First-principles data

r²SCAN predicts that Al2Fe25 (I4/mmm) (middle pair) has a closest separation of the Al atom pair of 3.966 Å.
HSE06 gives Ag13Al2Ga11O26 (P-1) (close pair) a closest separation of the Al atom pair of 2.940 Å.
HSE06 gives InAlGa6Sb8 (Fmm2) (far pair) a closest separation of the Al atom pair of 7.581 Å.